Calculated properties

Crystal  System  Theory  Remark  Result
Si(111) with one H on each top Si atom  etch step (*Si)SiCl3 + Cl2(g) → *SiCl + SiCl4(g) (Cl2 breaking the last Si-Si back bond), in-plane supercell area: 1.15 nm2  rev-vdW-DF2//r2SCAN+rVV10  not checked against measurements  adsorption energy before reaction (negative if bound) -0.28 eV; reaction energy (from the separated reactants to the separated products) -2.99 eV; reaction energy (from the separated reactants to the adsorbed products, before desorption) -3.17 eV; desorption energy of the gaseous product 0.17 eV
α-cristobalite SiO2(101) terminated by 4.9 non-geminal single silanol groups per nm²  reaction O-H* + Si(nPr)(OMe)3 → O-Si(OMe)3* + C3H8 (first ligand exchange), 1.63 nm² simulation cell  HSE06-D3(BJ)//r2SCAN+rVV10  not checked against measurements  adsorption energy before reaction (negative if bound) -1.19 eV; reaction energy (from the separated reactants to the separated products) -1.98 eV; reaction energy (from the separated reactants to the separated products, at the best site found) -2.13 eV; reaction energy (from the separated reactants to the adsorbed products, before desorption) -2.09 eV; desorption energy of the gaseous product 0.12 eV